Simulation summary

With HSE06, we obtain for Na2LaTlI6 (space group R3) (at 2 GPa) a calculated minimum direct energy gap of 3.843 eV.
Calculations on AgBr<sub>4</sub>Cs<sub>5</sub> (space group I4/mmm) with DSH yield a calculated minimum direct energy gap of 2.764 eV.